bare W(110) surface, reaction AlMe2(OiPr) → AlMe(OiPr)* + Me* (AlMe2(OiPr) = isopropoxodimethylaluminium), 1.13 nm² periodic slab, gas held at 10 Pa
functional: transition-state theory on rev-vdW-DF2//r2SCAN+rVV10
remark: this method missed its lab check on sticking probabilities; an unconfirmed saddle; with estimated vibrations
log10 of the first-order rate constant for reaction of the adsorbed species, in s⁻¹, at 250 °C: 12.9